Within optB88-vdW//rev-vdW-DF2, the reaction N2H4* → 2 NH2* on Ru(0001) precovered with 9.8 NH per nm² (1.02 nm² cell) (remark: the same calculation in rev-vdW-DF2 missed its lab check on clean surfaces' barriers; the barrier may be too high, as the path starts above the reactants' lowest state; the layer rearranges into a higher form than its reference, and a lower one may exist; any barrier to entering the layer is left out) is found to have a transition-state energy referenced to the vapor-phase reactant of -0.23 eV.
Within rev-vdW-DF2, SiI3N(C(CH3)(NCH3))(CH3) adsorbed on Co/Si-terminated CoSi(100) (remark: a lower, chelated state may have been missed; some starts fell apart, so it may be short-lived) is found to have a ΔZPE of adsorption of 0.01 eV, a Bader charge on the adsorbate (net) of -0.58 e, a work function change upon adsorption at one adsorbate per 1.56 nm² of -0.69 eV and a highest harmonic wavenumber of the adsorbate of 3054 1/cm.
Within r2SCAN-D4/SMD//B3LYP-D4, In–P oxidation by Br$_{2}$(aq) in InP modeled as the InCl$_{2}$(H$_{2}$O)-PH$_{2}$ cluster (3 additional explicit water molecules, 1 M etchant, stepwise oxidation) (remark: this method missed its lab check; no saddle was found, so a constrained structure stands in for it; includes the metal's uptake of water; the metal may hold too few waters) is found to have a Gibbs energy of the first transition state relative to the separated reactants (P-Br forms and Br-Br breaks, 25 °C) of 27.8 kJ/mol.
the fcc Rh(111) / 7 atomic planes of bcc Ta(110) / fcc Rh(111) junction (listed from the bottom up, matched at 11:9:11 surface cells, strained by up to 0.4%, each crystal's close-packed rows turned from the last one's by 5° then 5°, the two leads aligned) was studied in LAK + Landauer transport (remark: the same calculation in r2SCAN missed its lab check on sharp joins of pure metals; an idealized interface), where its specific resistance (resistance × area) equals 1.73 fΩ m², its average reflection probability R equals 79.3 % and its Landauer G/A equals 0.4599 ×10¹⁵ S/m².
Y–Ce co-doped polar o-phase Hf$_{0.5}$Zr$_{0.5}$O$_{2}$ (Pca2_1) with Y on 6.25% and Ce on 3.12% of cation sites, compensated by vacancies on 1.56% of O sites (zero external stress, single Zr$_{15}$Hf$_{14}$Y$_{2}$CeO$_{63}$ SQS cell, concerted ferroelectric switching via tetragonal geometry) was studied in HSE06 on r2SCAN+rVV10 geometries, where its calculated energy gap (at the transition state) equals 4.0 eV.
The fluorine–gold complex (F$_{\mathrm{i}}$–Au$_{\mathrm{Si}}$) in diamond cubic Si (net charge +1, electron spin 1/2, roughly Cs local symmetry) was studied in DD-PBE0 on HSE06 geometries, where its summed spin population Σρ(Au) equals 0.11 electrons, its summed spin population Σρ(F) equals 0.01 electrons and its summed spin population Σρ(Si) equals 0.87 electrons.
Within transition-state theory on optB88-vdW//r2SCAN+rVV10, the reaction Si2Cl6 → Si(SiCl3)Cl2* + Cl* at a full inhibitor layer of (dimethylamino)trimethylsilane (bound by SiMe3(NMe2) → SiC5H14N* + ½ H2; 2.0 per nm²) on bare W(110) (1.48 nm² cell, gas at 10 Pa) (remark: not checked against measurements; from a constrained structure, not a true saddle; other bonds change too; the inhibitors move aside, over an unknown barrier; the top may be a constrained point on the way into the layer; with estimated vibrations) is found to have a log10 of the net turnover frequency in s⁻¹ at 250 °C, neglecting competing reactions of -5.4, a log10 of the net turnover frequency in s⁻¹ at 400 °C, neglecting competing reactions of -4.4 and a log10 of the net turnover frequency in s⁻¹ at 550 °C, neglecting competing reactions of -3.7.
an adlayer of atomic I on Al-terminated γ-TiAl(110) (1.37 nm² cell) was studied in r2SCAN+rVV10//rev-vdW-DF2 (remark: not checked against measurements; may be far too high, as forms that rebuild the surface were set aside; the slab's lower magnetic state isn't used), where its mean energy of formation per adsorbate from I2(g) at 8.8 per nm² equals -1.32 eV.
Within RPBE on r2SCAN geometries, interstitial W in VN (P-6m2) (remark: not checked against measurements; it pushes an atom of V off its site) is found to have a solution energy of W relative to bulk W of 10.10 eV.
Within r2SCAN+rVV10, the reaction Hf(NMe2)4 → HfC8H24N4(H)* (in which the surface's O-H bond parts, with what it took from the surface in brackets; Hf(NMe2)4 = tetrakis(dimethylamido)hafnium) at a full inhibitor layer of trichloro(propyl)silane (bound by Si(nPr)Cl3 + H* → SiC3H7Cl2* + HCl; 2.5 per nm²), less one molecule per cell, on amorphous HfO$_{2}$ with 6.7 OH/nm² (surface cell area 1.19 nm²) (remark: one patch of a glass that a learned potential made) is found to have a d(N–H) of the reacting pair at the TS of 1.32 Å and a d(O–H) of the reacting pair at the TS of 1.20 Å.
missing oxygen atom in amorphous In-Zn oxide with an In-to-Zn atomic ratio of 1:3 (number of atoms: 153, sample index: 7) was studied in HSE06 (relaxed in HSE06) + transition-state theory with r2SCAN prefactors (remark: a learned potential made the glass; not checked against measurements; corrected for the glass's own relaxation), where its activation energy of the defect diffusion coefficient, charge +2, 100–400 °C equals 1.20 eV and its common logarithm of the pre-exponential diffusion constant D₀ in cm² s⁻¹, charge state +2, 100 to 400 °C equals -2.1.
The etch step (*Ge)SiF3 + H(g) → *Ge• + SiHF3(g) (H• breaking the last Si-Ge back bond, from the Si side; once the site has reacted with 2 F2) on F-terminated Si$_{0.5}$Ge$_{0.5}$(100)-(2×1) surface with one F per dimer atom (initial bond lengths at one Si site: Si–F 1.56, 1.59, 1.59 Å, Si–Ge 2.36 Å, cell area 1.22 nm²) was studied in HSE06-D3(BJ)//r2SCAN+rVV10 (remark: this method missed its lab check on barriers; its electronic state is in doubt; no saddle was found; one random arrangement of the alloy; semilocal DFT tends to lower or remove radicals' barriers; the barrier from the intact adsorbed state is unknown), where its effective barrier including desorption, defined as the largest rise from any state to a later state equals 0.53 eV.
Within RPBE, Ti on the Ni site at the (110) twin boundary in MnP-type NiSi (number of solute atoms per unit GB area = 1.47 nm⁻²) (remark: not checked against measurements) is found to have a ΔE$_{seg}$, most stable site, referenced to the like site in bulk NiSi (negative for binding) of -0.66 eV.
A Ga atom (bonded to 4 O at 1.82 to 1.92 Å) in amorphous form of Ga$_{2}$O$_{3}$ (quenched, defect-free, sample ID 4) was studied in r2SCAN with semicore states (remark: such values missed their lab check; a learned potential made the glass; the sign means little, as η is near 1), where its NQCC C_Q for Ga-71 equals -21.4 MHz.
Within r2SCAN on HSE06 geometries, the vacancy–carbon complex (VN–CSi) in β-Si$_{3}$N$_{4}$ (0 charge state, spin-1/2, at the N site with 3 Si neighbors at an average distance of 1.73 Å, near-Cs symmetry) is found to have a summed spin population Σρ(C) of 0.63 electrons, a summed spin population Σρ(N) of 0.24 electrons and a summed spin population Σρ(Si) of 0.13 electrons.
the gas-phase ion-pair formation e⁻ + GaMe(vinyl) → Ga(vinyl)⁺ + CH3⁻ + e⁻ was studied in r2SCAN-D4//ωB97X-D3(BJ) (remark: not checked against measurements), where its 0 K thermochemical threshold energy equals 9.29 eV.
gaseous AcOEt (name: ethyl acetate) was studied in B2GP-PLYP-D3(BJ)//ωB97X-D3(BJ) (remark: not checked against measurements; the ion is at best metastable), where its EA_ad (anion is a loosely bound fragment complex) equals -0.28 eV.
Within scalar-relativistic PBE0, an isolated pair of neutral Zn and Rh atoms (lowest electronic state found, relative to the separate atoms) (remark: not checked against measurements) is found to have an E$_{int}$ at R = 0.7 Å of 599.5 eV, an E$_{int}$ at R = 0.8 Å of 355.6 eV, an E$_{int}$ at R = 0.9 Å of 219.9 eV, an E$_{int}$ at R = 1 Å of 138.2 eV, an E$_{int}$ at R = 1.1 Å of 87.39 eV and an E$_{int}$ at R = 1.2 Å of 55.56 eV.
Within rev-vdW-DF2, the elementary step SiBr$_{2}$N(CH$_{3}$)$_{2}$* + * → SiBrN(CH$_{3}$)$_{2}$* + Br* on tetragonal MoSi$_{2}$(112) with Si termination is found to have a Si-Br bond length in the transition state (breaking bond) of 2.56 Å, a transition-state imaginary-mode wavenumber with immobile slab atoms, sign dropped of 15 1/cm, a transition-state net Bader charge of the adsorbate of -0.54 e and a ZPE(TS) − ZPE(reactant state) of -0.02 eV.
Within r2SCAN+rVV10, Be and Si co-doped wurtzite GaN (12.5% and 12.5% of cation sites, respectively) (zero stress, one Ga$_{36}$Be$_{6}$Si$_{6}$N$_{48}$ special quasirandom structure (SQS)) is found to have an effective coordination number of N of 3.8 and an average bond distance of N to its bonded neighbors of 1.884 Å.
Within DFT-PBEsol, sphalerite-type GaN with Y occupying 8.33% of the cation sublattice (zero stress, one Ga$_{44}$Y$_{4}$N$_{48}$ special quasirandom structure (SQS)) (remark: not checked against measurements) is found to have a cell length a of 4.558 Å.
*CH$_{2}$CN → *CHCN + *H on NiSi$_{2}$(111) (Si-terminated) was studied in r2SCAN+rVV10//rev-vdW-DF2 (remark: the same calculation in rev-vdW-DF2 missed its lab check), where its E$_{TS}$ − E$_{IS}$, with the adsorbed reactant as initial state equals 1.27 eV.
Within LC-ωPBE-D3(BJ)/SMD//B3LYP-D4, the aqueous reaction Si(NH$_{2}$)F$_{2}$-N(SiH$_{3}$)$_{2}$ + HF$_{2}$⁻ (Si–N scission, SiN_x cluster model) (3 additional explicit H₂O, etchant at 1 mol L⁻¹, associative reaction path) (remark: this method missed its lab check) is found to have a Gibbs free energy of the third intermediate (adduct) relative to the separated reactants at 25 °C of -38.3 kJ/mol, a G$_{rel}$ of the 4th TS (H transfer, 25 °C, zero at separated reactants) of -6.4 kJ/mol, a ΔG$_{IM4}$ relative to the sum of the isolated reactants (adduct, T = 25 °C) of -40.3 kJ/mol, a free energy of TS5 (2 H transfers) relative to isolated reactants at 25 °C of -11.3 kJ/mol, a G$_{rel}$ of the 5th intermediate (adduct, T = 25 °C, referenced to separated reactants) of -37.5 kJ/mol and a ΔG‡ of the Si-N bond-breaking transition state TS6 with respect to the separated reactants at 25 °C of -18.0 kJ/mol.
Within DFT-r2SCAN, an O atom (bonded to 2 In and 1 Ga; 2.98 Å from the defect) at an O vacancy holding one H (charge -1; as H on metal; the missing O was bonded to 2 In and 1 Ga; nearest metals Ga at 2.1 Å, Ga at 2.3 Å, In at 2.6 Å, In at 2.8 Å and In at 3.5 Å) in amorphous form of InGaZnO$_{4}$ (remark: such values missed their lab check; a learned potential made the glass; it may ionize in a larger cell; metals trap two of the electrons, and in HSE06 such forms are almost never as stable as charge +1) is found to have a C_Q(¹⁷O) of 5.09 MHz and an electric field gradient asymmetry parameter of 0.49.